Simulation summary

With r2SCAN on HSE06 geometries, we obtain for Ru in an interstitial position in Si (charge +1, spin 1/2, about D2d symmetry, nucleus: Si with 4 Si at 2.35 to 2.36 Å, 4.53 Å from the atom with the most spin, mean of 4 alike) (remark: the isotropic part lacks core polarization) an isotropic HFCC of ²⁹Si of -20.2 MHz and an anisotropic ²⁹Si hyperfine constant b (A∥ = a + 2b) of -2.25 MHz.
Calculations on Mg on Si's site next to N on O's site in alpha-quartz SiO2 [P3221] (charge 0, spin 1/2, about C1 symmetry, nucleus: Si with 4 O at 1.60 to 1.71 Å, 2.87 Å from the atom with the most spin) with PBEsol on HSE06 geometries (remark: the isotropic part lacks core polarization) yield an isotropic HFCC of ²⁹Si of -4.29 MHz and an anisotropic ²⁹Si hyperfine constant b (A∥ = a + 2b) of -2.22 MHz.
Calculations on a pair made of a substitutional P impurity at the Si site and a substitutional P impurity at the Si site in β-Si3N4 (charge -1, spin 1/2, about C1 symmetry, nucleus: Si with 4 N at 1.73 to 1.75 Å, 2.88 Å from the atom with the most spin) with DD-PBE0 on HSE06 geometries (remark: this charge is never the stable one; the isotropic part lacks core polarization) yield an isotropic HFCC of ²⁹Si of -29.6 MHz and an anisotropic ²⁹Si hyperfine constant b (A∥ = a + 2b) of -2.12 MHz.
With HSE, we obtain for a pair made of a substitutional N impurity at the C site and a missing Si atom in 4H-SiC [No. 186] (4H polytype, charge 0, spin 3/2, on the hexagonal site of C and the quasi-cubic site of Si, about Cs symmetry, nucleus: Si with 4 C at 1.84 to 1.89 Å, 1.84 Å from the atom with the most spin, mean of 2 alike) (remark: a state with opposed spins is lower; not HSE06's ground state; the isotropic part lacks core polarization) an isotropic HFCC of ²⁹Si of 11.6 MHz and an anisotropic ²⁹Si hyperfine constant b (A∥ = a + 2b) of 0.11 MHz.